Mn at the Σ = 9 (221)[1-10] symmetric tilt grain boundary in bcc Mo (substitutional at Mo site, 3.36 solute atoms/nm²) was studied in r²SCAN, where its shortest Mn–Mo interatomic distance equals 2.36 Å, its q_Bader(Mn solute) equals -0.16 e and its grain boundary expansion relative to the clean boundary, measured along the boundary normal equals -0.17 Å.